DFT results

Crystal; Symmetry; Case; Method; Remark; Result
a-HfO2 (6.7 OH/nm²); -; "reaction O-H* + Hf(NMe2)4 → O-Hf(NMe2)3* + HNMe2 (Hf(NMe2)4 = tetrakis(dimethylamido)hafnium) at a full inhibitor layer of ethanethiol (bound by EtSH + OH* → C2H5S* + H2O; 3.3 per nm²), less one molecule per cell,, 1.19 nm² cell"; ωB97M-V//r2SCAN+rVV10; "not checked against measurements; one patch of a glass that a learned potential made; the separated products may be too high"; ΔE_rxn (separated reactants → separated products) -1.52 eV
otherwise H-covered Si(110); -; band of the rock of SiH3 bonded to Si (2 modes per cell) at the reacting site after the step Si2H6(g) → Si2H5* + H* (at two bonded surface atoms (bare Si and bare Si)), 1.3 nm² cell; PBEsol; "not checked against measurements; the product may have lower forms; rough, from few k-points"; in-plane IR intensity per cell (x + y) 35 km/mol
a-Al2O3 (7.2 OH/nm²); -; inhibitor layer of 1,3-diisopropylimidazol-2-ylidene (bound by IiPr → IiPr*), 1.11 nm² cell; optB88-vdW//r2SCAN+rVV10; "r2SCAN+rVV10 missed its lab check on layers' densities and losses; one more molecule would fit; one patch of a glass that a learned potential made; the slab has a lower form"; "differential adsorption reaction energy per molecule, 0 → 0.9 molecules/nm² (negative = exothermic) -2.22 eV; differential adsorption reaction energy per molecule, 0.9 → 1.8 molecules/nm² (negative = exothermic) -0.91 eV"
amorphous InGaZnO4 generated with a cooling rate of 270 K/ps; -; "O atom (bonded to 1 In and 2 Ga; 3.70 Å from the defect) at an O vacancy (charge +2; the missing O was bonded to 3 In; nearest metals In at 2.3 Å, In at 2.5 Å, In at 2.7 Å, In at 3.2 Å and Ga at 3.5 Å)"; LAK on r2SCAN geometries; "such values missed their lab check; a learned potential made the glass"; ¹⁷O C_Q 4.63 MHz
MgO; Fm-3m; recoiling O atom, bonded to 6 Mg, 184-atom cell at 0 K, kicked about 3° off [111], 53° from pointing at a bonded neighbour, on a line that passes 0.2 Å from the Mg atom 3.6 Å ahead; r2SCAN molecular dynamics; -; "max. KE of any other atom (E_PKA = 11.9 eV) 0.9 eV; max. KE of any other atom (E_PKA = 14.3 eV) 1.2 eV; max. KE of any other atom (E_PKA = 17.2 eV) 1.6 eV; max. KE of any other atom (E_PKA = 20.6 eV) 1.9 eV; max. KE of any other atom (E_PKA = 24.8 eV) 5.2 eV; max. KE of any other atom (E_PKA = 29.7 eV) 9.5 eV"
monoclinic AlAu; P21/m; vacancy-mediated Au self-diffusion jump, 2.93 Å jump with fractional vector -0.38, -0.5, -0.01, from the 2e Au site whose nearest neighbor is Al at 2.59 Å to an equivalent one, cell with β = 92°; r2SCAN; not checked against measurements; forward hop barrier 0.86 eV
reaction CH2CO* + O* → CHCO* + OH* on the Ru(10-11) surface; -; -; RPBE//rev-vdW-DF2; -; E_act vs. separately adsorbed reactants 1.42 eV
a-InGaZnO (In:Ga:Zn = 1:3:6); -; "O atom (bonded to 1 In, 1 Ga and 2 Zn; 2.42 Å from the defect) at interstitial H (charge -1; as H on metal; nearest metals Zn at 1.6 Å, Zn at 1.7 Å, Ga at 2.3 Å, Zn at 2.8 Å and In at 3.1 Å)"; r2SCAN; "not checked against measurements; a learned potential made the glass; usually not the lowest form at this charge; without the cell's charged background, about 0.2 eV higher per unit of positive charge; with the core hole its sign may differ"; "initial-state chemical shift of the O 1s binding energy from its mean in the defect-free film 0.24 eV; initial-state ΔBE(O 1s) vs. the same atom without the defect -0.32 eV"
an isolated pair of neutral Ti and Cu atoms; -; lowest electronic state found, head-on collision, by centre-of-mass energy; scalar-relativistic Hartree-Fock; not checked against measurements; distance of closest approach at 3000 eV 0.3541 Å
otherwise H-terminated Ge(001)-(2×1); -; "reaction GeH3* + H* → GeH2* + H2(g) (elimination from an adsorbed fragment; the group's H leaves with the other site's H) at the two atoms of one dimer (Ge-GeH3 and Ge-H), 2.56 nm² cell"; HSE06-D3(BJ)//r2SCAN+rVV10; not checked against measurements; overall reaction energy to separated products, best site found 1.17 eV
adsorbate-free Rh (111) facet; -; "surface Rh atom (bonded to 9 Rh, and to O of the adsorbate; 0.1 Å above the adsorbate-free surface's top heavy atom) beside intact adsorbed HCOOH, coverage 1.01 per nm²"; r2SCAN ΔSCF on r2SCAN+rVV10 geometries; at best metastable, as a reacted form is lower; "rhodium 3d5/2 electron binding energy below the Fermi level after calibration against a single experimental peak 307.08 eV; Rh 3d5/2 relative binding energy (substrate line set to zero) -0.14 eV; initial-state contribution to the Rh 3d5/2 core-level shift relative to the substrate peak -0.22 eV; Rh 3d5/2 core-level shift from the substrate line (final-state part only) 0.08 eV"
H-covered In0.5Ga0.5P(001)-2×2; -; "band of the scissor of PH2 bonded to P (one mode per cell) at the reacting site after the step PH3(g) + H* → PH2* + H2(g) (at a surface P atom; with one H on each dimer), 1.3 nm² cell"; PBEsol; "not checked against measurements; the product may have lower forms; rough, from few k-points"; in-plane IR intensity per cell (x + y) 1.7 km/mol
a parallel bilayer of MoSe2 on WSe2 in AbA CaC stacking; -; sites lettered from the bottom, anions in capitals, strained to a common lattice; rev-vdW-DF2; not checked against measurements; "VBM relative to the vacuum level above -5.278 eV; CBM vs. vacuum (top surface) -4.066 eV"
TiN(001)/a-HfO2/TiN(001) stack with 5.2 extra O atoms per nm²; -; "Hf atom (bonded to 8 O at 2.07 to 2.42 Å; 3.3 Å into the amorphous HfO2 from the electrode's outer plane) in a stack"; LAK ΔSCF on r2SCAN geometries; "atoms' shifts narrowly missed their lab check; one small model of the interface; the stack has a lower, rebuilt form; the oxide's binding energies are probably too high"; ΔBE (Hf 4f, Fermi-referenced solid minus vacuum-referenced HfF4 gas) -8.04 eV
gaseous ScI; -; name: scandium monoiodide; r2SCAN-D4//ωB97X-D3(BJ); "the singlet is spin-contaminated, so the true gap may differ much; a ground state's spin is unsure"; electronic energy of the singlet state with respect to the triplet state 0.11 eV
HfSiO4; I41/amd; vacancy of Si, charge +1, spin 3/2, about Cs symmetry, nucleus: Hf with 8 O at 2.11 to 2.22 Å, 4.63 Å from the atom with the most spin; HSE06; "this charge is never the stable one; a lower, rearranged state exists; the state is in doubt; the ground state is unsure; the isotropic part lacks core polarization"; "¹⁷⁷Hf isotropic hyperfine parameter a_iso -5.50 MHz; ¹⁷⁷Hf anisotropic hyperfine parameter b (A∥ = a + 2b) -0.27 MHz"
amorphous Ga2O3; -; "Ga atom (neighbours O at 1.84, 1.84 and 1.85 Å; nearest metal Ga at 3.03 Å; 1.67 Å from the defect) with the most spin in its sphere at an O vacancy (charge +1; the missing O was bonded to 3 Ga; nearest metals Ga at 1.7 Å, Ga at 1.9 Å, Ga at 2.1 Å, Ga at 3.0 Å and Ga at 3.5 Å)"; HSE06 on r2SCAN geometries; "not checked against measurements; a learned potential made the glass; this method's Ga and In couplings were 30 to 70% too small in two measured radicals; the isotropic part lacks core polarization; this form is never the stable one in HSE06"; "isotropic ⁶⁹Ga hyperfine interaction A_iso 1720 MHz; gallium-69 principal hyperfine value of least magnitude 1654 MHz; intermediate-magnitude ⁶⁹Ga A-tensor principal component 1657 MHz; ⁶⁹Ga hyperfine tensor eigenvalue of greatest magnitude 1847 MHz"
wurtzite gallium mononitride; -; P_N-F_N associate, in its lowest form at each charge; HSE06; not checked against measurements; "V_rel (q = 0) 19.8 Å3; biaxial strain coefficient of the formation energy, (001) plane, tensile strain positive, charge state q = 0 -299 meV/%; dE_f/dε for uniaxial stress ∥ [100] (ε > 0 in tension, q = 0, min. over orientations) -169 meV/%; strain sensitivity of the defect formation energy under [100] uniaxial tensile stress, signed maximum over orientations (q = 0) 5 meV/%"
amorphous Si4O5N2; -; reaction Si-O + NH3 → Si-NH2 + H-O of one molecule with one Si-O bond, at one 1.61 Å bond picked as typical, with the attacked Si bonded to 3 O and 1 N, and the leaving O to 2 Si at an angle of 149° to the bond, before the molecule comes; r2SCAN+rVV10; a learned potential made the glass; "Bader atomic charge Q of the attacked silicon centre 3.23 e; leaving O Bader charge -1.64 e"
a-Si3N4 slab terminated by NH2 (4.3 nm⁻²) and NH (4.3 nm⁻²); -; Mo(C6H6)2 adsorbed, 1.16 nm² cell, gas at 10 Pa; transition-state theory on HSE06-D3(BJ)//r2SCAN+rVV10; "not checked against measurements; a structure isn't fully relaxed; one patch of a glass that a learned potential made; the slab has a lower form"; log10 of the equilibrium fractional coverage by the intact molecule at 250 °C, ignoring reactions -4.7
w-AlN with Ca at 12.5% of the metal sites and charge-balancing vacancies at 4.17% of the N sites; -; stress-free, one quasi-random Al42Ca6N46 cell; HSE06; the same calculation in r2SCAN+rVV10 missed its lab check; kt2 (electromechanical coupling) 9.4 %
reaction HCOOH* → HCO* + OH* on Mo(110) precovered with 1.7 PhEt per nm²; -; 1.75 nm² cell, PhEt: ethylbenzene; rev-vdW-DF2; "this method missed its lab check on clean surfaces' barriers; the search may have missed a lower arrangement of the layer; the clean surface's cell may differ in width"; transition-state destabilization relative to the clean surface, both energies referenced to the gas (positive = less stable) 0.12 eV
Bi-doped anatase TiO2 with 1 Bi on the Ti sublattice and 1 H at interstitial sites per 8 f.u.; -; lowest arrangement found, stress-free, space group P1, the ideal anatase cell's axes a ≤ b; PBEsol on r2SCAN+rVV10 geometries; this method missed its lab check; "high-frequency dielectric constant along a 6.29; high-frequency relative permittivity ε_∞ in the b direction 6.70; high-frequency dielectric constant along c 6.24"
4H-SiC; P63mc; B on C's site next to interstitial F, 4H polytype, charge +1, spin 1/2, on the quasi-cubic site of C, about Cs symmetry; HSE06; -; "total spin-up minus spin-down population of the B atoms 0.38 electrons; total spin-up minus spin-down population of the C atoms 0.34 electrons; total spin-up minus spin-down population of the F atoms 0.05 electrons; total spin-up minus spin-down population of the Si atoms 0.24 electrons"
anatase-phase TiO2 in which 2 La and 1 Mo replace Ti atoms in a cell of 8 formula units; -; lowest arrangement found, stress-free; r2SCAN+rVV10; "this method missed its lab check; the rutile cell is partly reconstructed; the anatase cell is probably only metastable; the anatase cell is partly reconstructed; these methods wrongly put other TiO2 phases below rutile"; relative energy (rutile = 0) -135.0 meV per formula unit
amorphous oxide of Ga and Zn in the atomic ratio 1:1; -; "O vacancy holding one H (charge 0; as H on metal; the missing O was bonded to 2 Ga and 1 Zn; nearest metals Ga at 1.9 Å, Ga at 1.9 Å, Zn at 2.0 Å, Ga at 3.6 Å and Ga at 3.6 Å)"; HSE06; "not checked against measurements; a learned potential made the glass; it may ionize in a larger cell"; energy measured from the midpoint of the two neighbouring charge states' energies (never thermodynamically stable if positive) 0.52 eV
surface reaction Al(N(CH3)2)2I(ads) → Al(N(CH3)2)I(ads) + N(CH3)2(ads) on Al3Sc(111) with mixed Al/Sc termination; -; -; rev-vdW-DF2; this method missed its lab check; "energy barrier for the surface reaction from the adsorbed initial state 0.65 eV; energy of the activated complex relative to the reactant in the gas phase -1.55 eV"
a-InGaZnO (In:Ga:Zn = 1:1:4); -; "O atom (bonded to 1 In, 1 Ga and 2 Zn; 2.99 Å from the defect) at an O vacancy holding one H (charge -1; as H on metal; the missing O was bonded to 1 In, 1 Ga and 1 Zn; nearest metals Ga at 2.0 Å, In at 2.1 Å, Zn at 2.4 Å, In at 3.2 Å and Zn at 3.5 Å)"; HSE06 on r2SCAN geometries; "such values missed their lab check; a learned potential made the glass; it may ionize in a larger cell; metals trap two of the electrons, and in HSE06 such forms are almost never as stable as charge +1"; ¹⁷O C_Q -1.98 MHz
GaAs (gallium monoarsenide); F-43m; ordered alloy with Sc substituting for 1 of 8 Ga atoms, neutral Ga7ScAs8 cell of symmetry F-43m, in tension along [111], other stresses relaxed; r2SCAN; -; "volumetric strain at a tensile strain of 1% 0.5 %; volumetric strain at a tensile strain of 2.5% 1.4 %; volumetric strain at a tensile strain of 5% 2.8 %; volumetric strain at a tensile strain of 7.5% 4.3 %; volumetric strain at a tensile strain of 10% 6.0 %; volumetric strain at a tensile strain of 12.5% 7.8 %"
SiClN(C(CH3)(NCH3))(CH3) adsorbed on Ni/Si-terminated NiSi(010) (axes b < a < c); -; -; rev-vdW-DF2; some starts fell apart, so it may be short-lived; "net Bader charge of the adsorbate -1.16 e; ΔΦ (after minus before adsorption) at one adsorbate per 1.16 nm² -0.44 eV; wavenumber of the stiffest harmonic adsorbate mode 3042 1/cm"
reaction in water in which ethaneperoxoic acid oxidizes the germanium cluster model GeH(GeH3)2-H at its Ge–H bond; -; 3 further explicit waters, etchant at 1 mol/L, one-step oxidation; ωB97M-V/SMD//B3LYP-D4; "this method missed its lab check; the change with temperature is unreliable; B3LYP-D4 and ωB97M-V disagree, so the saddle may be misplaced; probably too high, as this functional overestimates saddles with a long O-O bond; ωB97M-V's barriers for Ge and SiGe are far above those from measured etch rates"; "Gibbs energy of activation at 80 °C taken as the largest increase from the reactants or any preceding minimum 134.1 kJ mol⁻¹; per-bond log10 TST rate (rate in s⁻¹) for 1 M etchant at T = 80 °C -7.0"
aqueous-phase [Ru(CH3S)(H2O)5]2+; -; "octahedral, doublet, ligand bound by 1 thiol S; ligand, in any protonation state: methanethiolate"; B3LYP-D4/C-PCM with no outer waters; -; "bond length from Ru to the ligand's thiol S 2.225 Å; min. Ru–water bond length 2.096 Å; maximum Ru–O distance to coordinated water 2.197 Å"